Computed values

Q: What does PBEsol+U give for ordered Hf0.25Zr0.25Ti0.5O2 in C222 (remark: doubtful: it includes the strain energy of another functional's geometry)?
A: The HfTi3O8–HfZr3O8 mixing energy (C222 endmembers as reference) is 9.022 meV/atom.